Simulation summary

formula; symmetry; case; functional; remark; result
Zr2PdNiCu2Ga2; P-4m2; Al substituting for Ga, 1 in 8; BEEF-vdW; doubtful: it includes the strain energy of another functional's geometry; substitution energy -0.32 eV
Mg₄La₂NiAu; Amm2; (110)-oriented surface, 9.7 Å slab; hybrid DFT (HSE06); -; calculated band gap 0.00 eV
Hf₂NiSi₃; Fmmm; Ge dopant on a Si site (Ge_Si) (site 1 of 2), 1 out of 18; DFT (r2SCAN); -; substitution energy 0.66 eV
PtV2S6; C2/m; sheet, 1 layer; DFT (r2SCAN); -; work function 5.65 eV
B20 nickel monosilicide; P2₁3; Nb dopant on a Si site (Nb_Si), 1 out of 16; hybrid DFT (HSE06); -; density of states within about 0.4 eV of the Fermi level 0.271 states/eV per atom
Ca2PbSnO6; P21/c; -; r2SCAN+rVV10; -; volume 12.9 Å³ per atom
MgCd₅Te₆; R3; neutral Te self-interstitial (Teᵢ), 24-site supercell, all Δμ = 0 relative to the elemental phases; TM; doubtful: it includes the strain energy of another functional's geometry; formation energy 1.07 eV
Ag₈Ga₂Sb; C2/m; -; DFT (LDA); -; formation energy 0.00 eV per atom
Sr₂NiGe₂; C2/m; -; DFT (r2SCAN); -; "lattice constant a 11.72 Å; lattice constant b 4.340 Å; lattice constant c 10.83 Å; density 5.212 g/cm³; mean distance to the nearest neighbour 2.729 Å; β of the conventional cell 118.7 °"
Cs5CuBi2; R-3m; (11-20) surface, 12.9 Å film; MACE-MPA-0 (machine-learned potential); -; surface energy 0.13 J/m²
GdPdAl; -; (10-10) film, about 12 Å thick, with Y for the outermost Gd; hybrid DFT (HSE06); -; net magnetic moment 1.62 μB per atom
LaPdGaN; P4/nmm; neutral Ga vacancy, 32-atom cell, from the pure elements; hybrid DFT (HSE06); doubtful: it includes the strain energy of another functional's geometry; formation energy 2.08 eV